DFT results

Task: estimate the r2SCAN+rVV10 result for the (12-31) facet of Ti3Ru3P2S in P-6.
Answer: γ_surf 2.1 J/m2

Task: estimate the r²SCAN result for the (001) facet of YZr2N3 in I4/mmm.
Answer: γ_surf 1.1 J/m2

Task: estimate the r2SCAN+rVV10 result for the (130) surface of Na2InAlSn4 in P21 (remark: may be polar).
Answer: γ_surf 0.7 J/m2

Q: What does r²SCAN give for the (010) facet of ErWB4 in Pbam?
A: The γ_surf is 2.9 J/m2.

Q: What does r²SCAN give for the (201) surface of WO3 in P21/c (remark: perhaps lowered by a distortion)?
A: The γ_surf is 0.5 J/m2.

Task: estimate the r²SCAN result for the (111) facet of Mg9Ag6Sb8 in F-43m (remark: may be polar).
Answer: γ_surf 0.5 J/m2

Q: What does r²SCAN give for the (210) facet of MgIr2O4 in Fd-3m (remark: may be polar)?
A: The γ_surf is 1.7 J/m2.

Q: What does r²SCAN give for the (13-40) facet of MgBe25Te26 in P3?
A: The γ_surf is 0.4 J/m2.